| Compound | Case | Theory | Remark | Result |
|---|---|---|---|---|
| amorphous SiO2 with 4.1 OH per nm² | tricarbonyl(trimethylenemethane)ruthenium adsorbed on a full inhibitor layer of acetic acid (bound by AcOH + OH* → C2H3O2* + H2O; 3.4 per nm²), less one molecule per cell,, 1.45 nm² cell | transition-state theory on ωB97M-V//r2SCAN+rVV10 | not checked against measurements; one patch of a glass that a learned potential made; the slab has a lower form; with estimated vibrations | Arrhenius activation energy of molecular desorption (250 °C) 0.58 eV; log10 of the rate constant of molecular desorption in s⁻¹ (150 °C) 10.6; log10 of the rate constant of molecular desorption in s⁻¹ (250 °C) 12.0; log10 of the rate constant of molecular desorption in s⁻¹ (350 °C) 12.9 |
| a-Al2O3 with a surface OH coverage of 7.2 per nm² | 1-hexene adsorbed, 1.11 nm² supercell | transition-state theory on rev-vdW-DF2//r2SCAN+rVV10 | not checked against measurements; one patch of a glass that a learned potential made; the slab has a lower form | Arrhenius activation energy of molecular desorption (250 °C) 0.58 eV; log10 of the rate constant of molecular desorption in s⁻¹ (150 °C) 9.9; log10 of the rate constant of molecular desorption in s⁻¹ (250 °C) 11.3; log10 of the rate constant of molecular desorption in s⁻¹ (350 °C) 12.2; log10 of the rate constant of molecular desorption in s⁻¹ (450 °C) 12.8 |
| TiN(100) (clean surface) | MoOCl4 adsorbed on a full inhibitor layer of pyridine (bound by pyridine → C5H4N* + ½ H2; 4.5 per nm²), less one molecule per cell,, 1.78 nm² supercell | transition-state theory on optB88-vdW//r2SCAN+rVV10 | not checked against measurements; with estimated vibrations | Arrhenius activation energy of molecular desorption (400 °C) 2.67 eV; log10 of the rate constant of molecular desorption in s⁻¹ (250 °C) -7.4; log10 of the rate constant of molecular desorption in s⁻¹ (400 °C) -1.6; log10 of the rate constant of molecular desorption in s⁻¹ (550 °C) 2.0 |
| amorphous Si3N4 with 4.3 NH2 and 4.3 NH per 100 Å² of surface | (ethylcyclopentadienyl)(pyrrolyl)ruthenium adsorbed on a full inhibitor layer of acetylacetone (enol) (bound by Hacac + NH2* → C5H7O2* + NH3; 3.4 per nm²), less one molecule per cell,, 1.16 nm² supercell | transition-state theory on HSE06-D3(BJ)//r2SCAN+rVV10 | not checked against measurements; one patch of a glass that a learned potential made; the slab has a lower form; with estimated vibrations | Arrhenius activation energy of molecular desorption (250 °C) 0.70 eV; log10 of the rate constant of molecular desorption in s⁻¹ (150 °C) 9.6; log10 of the rate constant of molecular desorption in s⁻¹ (250 °C) 11.2; log10 of the rate constant of molecular desorption in s⁻¹ (350 °C) 12.3 |
| bare Mo(110) | bis(tert-butylimido)bis(dimethylamido)molybdenum adsorbed on a full inhibitor layer of (dimethylamino)trimethylsilane (bound by SiMe3(NMe2) → SiC5H14N* + ½ H2; 2.0 per nm²), 1.54 nm² cell | transition-state theory on r2SCAN+rVV10 | not checked against measurements; the inhibitors move aside, over an unknown barrier; with estimated vibrations | Arrhenius activation energy of molecular desorption (250 °C) 1.18 eV; log10 of the prefactor of molecular desorption in s⁻¹ (250 °C) 19.7; log10 of the rate constant of molecular desorption in s⁻¹ (150 °C) 5.6; log10 of the rate constant of molecular desorption in s⁻¹ (250 °C) 8.3; log10 of the rate constant of molecular desorption in s⁻¹ (350 °C) 10.1 |
| a-HfO2 with a surface OH coverage of 6.7 per nm² | tetrakis(dimethylamido)titanium adsorbed, 1.19 nm² supercell | transition-state theory on HSE06-D3(BJ)//r2SCAN+rVV10 | not checked against measurements; includes a rearrangement of the surface; one patch of a glass that a learned potential made | Arrhenius activation energy of molecular desorption (250 °C) 1.57 eV; log10 of the rate constant of molecular desorption in s⁻¹ (150 °C) 3.7; log10 of the rate constant of molecular desorption in s⁻¹ (250 °C) 7.3; log10 of the rate constant of molecular desorption in s⁻¹ (350 °C) 9.7; log10 of the rate constant of molecular desorption in s⁻¹ (450 °C) 11.5 |
| bare Ru(0001) surface | pentakis(dimethylamido)tantalum adsorbed on a full inhibitor layer of bis(dimethylamino)dimethylsilane (bound by SiMe2(NMe2)2 → SiC6H17N2* + ½ H2; 1.9 per nm²), less one molecule per cell,, 1.57 nm² supercell | transition-state theory on r2SCAN+rVV10 | not checked against measurements; with estimated vibrations | Arrhenius activation energy of molecular desorption (250 °C) 1.14 eV; log10 of the prefactor of molecular desorption in s⁻¹ (250 °C) 19.6; log10 of the rate constant of molecular desorption in s⁻¹ (150 °C) 6.0; log10 of the rate constant of molecular desorption in s⁻¹ (250 °C) 8.6; log10 of the rate constant of molecular desorption in s⁻¹ (350 °C) 10.4 |
| bare W(110) surface | isopropoxodimethylaluminium adsorbed on a full inhibitor layer of (dimethylamino)trimethylsilane (bound by SiMe3(NMe2) → SiC5H14N* + ½ H2; 2.0 per nm²), less one molecule per cell,, 1.48 nm² supercell | transition-state theory on rev-vdW-DF2//r2SCAN+rVV10 | not checked against measurements; with estimated vibrations | Arrhenius activation energy of molecular desorption (250 °C) 2.55 eV; log10 of the rate constant of molecular desorption in s⁻¹ (150 °C) -10.5; log10 of the rate constant of molecular desorption in s⁻¹ (250 °C) -4.7; log10 of the rate constant of molecular desorption in s⁻¹ (350 °C) -0.7 |
| W native oxide, modeled as a-WO3 with 4.1 OH/nm² | MoO2Cl2 adsorbed on a full inhibitor layer of bis(dimethylamino)dimethylsilane (bound by SiMe2(NMe2)2 + 2 H* → SiC4H13N* + C2H7N; 2.0 per nm²), less one molecule per cell,, 1.46 nm² supercell | transition-state theory on ωB97M-V//r2SCAN+rVV10 | not checked against measurements; one patch of a glass that a learned potential made; with estimated vibrations | Arrhenius activation energy of molecular desorption (400 °C) 1.17 eV; log10 of the rate constant of molecular desorption in s⁻¹ (250 °C) 6.6; log10 of the rate constant of molecular desorption in s⁻¹ (400 °C) 9.1; log10 of the rate constant of molecular desorption in s⁻¹ (550 °C) 10.7 |